DFT results

When La3NSb [#127] is calculated with r2SCAN+rVV10, the ε′(633 nm) is -2.2 and the dielectric loss factor ε″ at 633 nm wavelength is 4.9.

We ran r²SCAN on ThCr2Si2-type Co2P2Pr and found that its free-carrier plasma frequency is 4.42 eV, its √⟨v_F²⟩ is 5.00 ×10⁵ m/s, its bulk resistivity × electron mean free path is 12.9 ×10⁻¹⁶ Ω m², its minimum plasma energy ħω_p is 4.26 eV, its maximum plasma frequency is 4.73 eV and its best-axis ρλ is 11.4 ×10⁻¹⁶ Ω m².

We ran r2SCAN+rVV10 on NiIr3Sb12 [R-3] and found that its density of states at the Fermi level is 0.28 per eV per atom.

We ran r²SCAN on Pd8InSb2 [C2/m] and found that its mean Pd Bader volume is 16.7 Å3, its mean In Bader volume is 15.4 Å3 and its mean Sb Bader volume is 17.5 Å3.

We ran HSE on BaHgSnSr [#216] and found that its theoretical energy gap is 0.39 eV.

We ran r2SCAN+rVV10 on As5Ba8Cl [#82] and found that its average volume per atom is 34.7 A^3/atom.

When NaCl-type NpP is calculated with r²SCAN, the mean Np Bader volume is 21.3 Å3 and the mean P Bader volume is 26.5 Å3.

We ran r²SCAN on Pd2YZn4 [#136] and found that its reflectance at 450 nm is 52 %, its reflectance at 550 nm is 57 %, its reflectance at 633 nm is 63 % and its reflectance at 650 nm is 63 %.

We ran r²SCAN on Sc5Mg2Pt2In [P4/mbm] and found that its bare intraband plasma frequency ħω_p is 2.84 eV, its lowest principal unscreened plasma frequency is 2.10 eV, its lowest plasmon frequency is 12.38 eV, its fraction of incident sunlight absorbed by an opaque specimen is 44 %, its luminous transmittance of a 10 nm thick film is 29 % and its width of the hyperbolic region is 0.00 eV.

When Ti4AlSn [C2/m] is calculated with r²SCAN, the n(Sn 5p) per atom summed over filled states is 3.1 and the Sn 5p-band center vs. EF (occupied states) is -3.27 eV.

When CaGa2Te4 [#82] is calculated with r2SCAN+rVV10, the enthalpy of formation is -0.75 eV/atom.

When the 119Sn nuclear gamma resonance (NGR) spectrum of LaPt5Sn2 [#71] is calculated with r²SCAN, the Sn Mössbauer isomer shift with respect to CaSnO3 or SnO2 is 1.52 mm/s, the ΔEQ(Sn) is -1.21 mm/s, the principal component of the electric field gradient at the tin site is 14.5 ×10²¹ V/m² and the EFG asymmetry (Sn) is 0.05.

We ran r²SCAN on AuGa12Y3 [#123] and found that its width of the hyperbolic region is 0.00 eV and its average interband dielectric loss factor ε″ over the 800–2500 nm band is 61.

When Mg5Ir6Si [Immm] is calculated with r²SCAN, the ε′(633 nm) is -0.56 and the dielectric loss factor ε″ at 633 nm wavelength is 11.

We ran r2SCAN+rVV10 on Cs2CuCdBr6 [I4/mmm] and found that its separation of the two highest valence bands in the VBM spin channel is 0.23 eV.

We ran r2SCAN+rVV10 on CaSe2Sr [#129] and found that its B0 is 50 GPa.